Calculated properties

KB₄N₄ [P6̄m2, #187]
functional: r²SCAN+rVV10, from the optical spectrum
plasma energy of the free electrons: 2.58 eV

CoGa2 [P4/mmm]
functional: r²SCAN, from the optical spectrum
plasma energy of the free electrons: 5.91 eV

Au₁₀Ga₂Al₃₃N₃₅ [P3m1, #156], wavelength: 555, thickness: 200
functional: PBEsol, from the optical spectrum
plasma energy of the free electrons: 2.52 eV

Y₂NF₂ [P3̄m1, #164]
functional: r²SCAN+D4, from the optical spectrum
plasma energy of the free electrons: 4.14 eV

CrB-type niobium monoboride [Cmcm, #63]
functional: r²SCAN, from the optical spectrum
plasma energy of the free electrons: 4.88 eV

Mg₄ScO₅ [R3̄m, #166]
functional: r²SCAN, from the optical spectrum
plasma energy of the free electrons: 2.05 eV

NaAs [Immm, #71]
functional: r²SCAN, from the optical spectrum
plasma energy of the free electrons: 5.28 eV

Ca₇LaPt₂ [C2, #5]
functional: r²SCAN, from the optical spectrum
plasma energy of the free electrons: 1.99 eV